Simulation summary

formula & system & method & remark & result \\
\hline
clean C54 TiSi2(001) surface & surface Si atom (bonded to 2 Si and 4 Ti, and to C of the adsorbate; 0.1 Å above the adsorbate-free surface's top heavy atom) beside intact adsorbed EtCOOH, adsorbate coverage of 0.64 per nm² & r2SCAN on r2SCAN+rVV10 geometries & the thin slab distorts; the surface is metastable, as it has a lower form; a bond of the surface opens & Bader charge of Si (ground state) 0.10 e; Bader charge of Si (with the core hole, counting its charge) -0.60 e \\
4H-carborundum & F–P defect pair (F_C–P_Si), 4H polytype, charge 0, on the Si site with 4 C at 1.89 to 1.90 Å and the C site with 4 Si at 1.89 Å & r²SCAN & - & Bader charge of Si (one atom 4.1 Å from the defect's centre) 2.75 e; Bader charge of Si (one atom 4.2 Å from the defect's centre) 2.74 e; Bader charge of C (one atom 5.1 Å from the defect's centre) -2.73 e \\
dried amorphous SiO2 surface with strained, exposed Si and a free OH density of 1.4 nm⁻² & surface Si atom (bonded to 4 O, and to N of the adsorbate; 1.4 Å below the adsorbate-free surface's top heavy atom) beside intact adsorbed SiMe3(NHSiMe3), adsorbate coverage of 0.69 per nm² & r2SCAN on r2SCAN+rVV10 geometries & one small patch, and a learned potential made the glass; the surface is metastable, as it has a lower form & Bader charge of Si (ground state) 3.21 e; Bader charge of Si (with the core hole, counting its charge) 3.26 e \\
dimerized (100) surface of Si0.5Ge0.5 with (2×1) periodicity and one hydrogen atom adsorbed on each dimer atom & surface Si atom (bonded to H, Si and Ge, and to C of the adsorbate; level with the adsorbate-free surface's top heavy atom) beside reacted hexafluorobutadiene (inserted into a surface Ge-Si bond), adsorbate coverage of 0.82 per nm² & r2SCAN on r2SCAN+rVV10 geometries & one random arrangement of the alloy; other products may be lower & Bader charge of Si (ground state) 1.27 e; Bader charge of Si (with the core hole, counting its charge) 0.24 e \\